DFT results

Task: estimate the optB88-vdW result for SbTaCl8 (Cmmm, No. 65).
Answer: volume 27.3 Å³ per atom

Task: estimate the DFT-r2SCAN result for Ca2ZnO2Cl2 (I4/mmm, No. 139) (at p = 5 GPa).
Answer: volume 15.4 Å³ per atom

Task: estimate the SCAN result for In6AlAs4Sb3 (R3m) (+2% biaxial strain in the (0001) plane).
Answer: volume 31.1 Å³ per atom

Task: estimate the DFT-r2SCAN result for Nb3WO8 (Cmmm, No. 65) (-2% (010) biaxial strain).
Answer: volume 11.3 Å³ per atom